Formula, Symmetry, Functional, Theoretical least direct gap [eV]
KSnO(AsO4), Pna21, HSE06 hybrid DFT, 4.27